First-principles data

Task: estimate the MACE-MPA-0 (machine-learned potential) result for D03 Fe3Ge (ε_biax = +2% in the (110) plane).
Answer: ΔE vs. the undeformed cell 9.410 meV per atom and ⟨σ_∥⟩ (tension positive) 6.003 GPa

Task: estimate the vdW-DF-C09 result for ZnAl2SeTe3 [P1, #1] (-2.25% axial strain along [001] at fixed cross-section).
Answer: ΔE vs. the undeformed cell 3.443 meV per atom and uniaxial stress (tension positive) -1.753 GPa

Task: estimate the PET-OMat-S (machine-learned potential) result for LaTaO4 [I41/a] (+1.2% biaxial strain in the (001) plane).
Answer: ΔE vs. the undeformed cell 2.907 meV per atom and ⟨σ_∥⟩ (tension positive) 2.644 GPa

Task: estimate the PET-OMat-S+D3(BJ) (machine-learned potential) result for MgCd2SeSTe [Cm, #8] (ε_biax = +2% in the (001) plane).
Answer: ΔE vs. the undeformed cell 3.594 meV per atom and ⟨σ_∥⟩ (tension positive) 1.016 GPa